r²SCAN predicts that Ni3Co8 (C2/m) has a mean Bader basin volume (Co) of 10.6 Å³ and a mean Bader basin volume (Ni) of 10.9 Å³.
r²SCAN gives FrSiP2O7F (P21) a mean Bader basin volume (Fr) of 41.9 Å³, a mean Bader basin volume (Si) of 2.4 Å³, a mean Bader basin volume (P) of 2.8 Å³, a mean Bader basin volume (O) of 15.3 Å³ and a mean Bader basin volume (F) of 15.0 Å³.
r2SCAN+rVV10 predicts that SrLa4Se5 (C2/m) has a mean Bader basin volume (Sr) of 18.8 Å³, a mean Bader basin volume (La) of 23.7 Å³ and a mean Bader basin volume (Se) of 34.2 Å³.
r²SCAN gives SnK (I41/acd) a mean Bader basin volume (K) of 26.0 Å³ and a mean Bader basin volume (Sn) of 50.7 Å³.
r²SCAN predicts that SnZnCs2 (Cmcm) has a mean Bader basin volume (Cs) of 44.5 Å³, a mean Bader basin volume (Zn) of 32.8 Å³ and a mean Bader basin volume (Sn) of 54.8 Å³.
r2SCAN+rVV10 predicts that Cd2Cl3F (C2/m) has a mean Bader basin volume (Cd) of 15.6 Å³, a mean Bader basin volume (Cl) of 29.2 Å³ and a mean Bader basin volume (F) of 15.6 Å³.
r2SCAN+rVV10 gives IrBa2SbN (P4/mmm) a mean Bader basin volume (Ba) of 26.4 Å³, a mean Bader basin volume (Ir) of 28.0 Å³, a mean Bader basin volume (Sb) of 42.3 Å³ and a mean Bader basin volume (N) of 13.3 Å³.
r²SCAN gives Rh6Ni2Mo (C2/m) a mean Bader basin volume (Mo) of 12.4 Å³, a mean Bader basin volume (Ni) of 10.7 Å³ and a mean Bader basin volume (Rh) of 14.2 Å³.
r2SCAN+rVV10 predicts that Rb3Ce2InSe6 (C2/m) has a mean Bader basin volume (Rb) of 28.7 Å³, a mean Bader basin volume (Ce) of 21.5 Å³, a mean Bader basin volume (In) of 17.8 Å³ and a mean Bader basin volume (Se) of 38.5 Å³.
r²SCAN gives Ga4Pd3RhCa2 (P-4m2) a mean Bader basin volume (Ca) of 13.9 Å³, a mean Bader basin volume (Rh) of 21.6 Å³, a mean Bader basin volume (Pd) of 23.3 Å³ and a mean Bader basin volume (Ga) of 16.5 Å³.
r2SCAN+U predicts that IrFe2O6 (Pnnm) has a mean Bader basin volume (Fe) of 7.7 Å³, a mean Bader basin volume (Ir) of 10.6 Å³ and a mean Bader basin volume (O) of 12.4 Å³.
r²SCAN predicts that Y6Zn23P (Fm-3m) has a mean Bader basin volume (Y) of 15.6 Å³, a mean Bader basin volume (Zn) of 16.8 Å³ and a mean Bader basin volume (P) of 26.5 Å³.
r2SCAN+rVV10 gives FrAgCu2Se2 (C2/m) a mean Bader basin volume (Fr) of 44.2 Å³, a mean Bader basin volume (Ag) of 28.5 Å³, a mean Bader basin volume (Cu) of 19.7 Å³ and a mean Bader basin volume (Se) of 35.8 Å³.
r²SCAN gives Au6Rb12O (R-3) a mean Bader basin volume (Rb) of 37.4 Å³, a mean Bader basin volume (Au) of 62.3 Å³ and a mean Bader basin volume (O) of 23.1 Å³.
r²SCAN predicts that GaInCu2Ni2Ti2 (P-4m2) has a mean Bader basin volume (Ti) of 10.1 Å³, a mean Bader basin volume (Ni) of 14.8 Å³, a mean Bader basin volume (Cu) of 13.8 Å³, a mean Bader basin volume (In) of 17.3 Å³ and a mean Bader basin volume (Ga) of 13.8 Å³.
r²SCAN gives Cu4Pt2Sr3 (C2/m) a mean Bader basin volume (Sr) of 18.8 Å³, a mean Bader basin volume (Pt) of 30.6 Å³ and a mean Bader basin volume (Cu) of 20.5 Å³.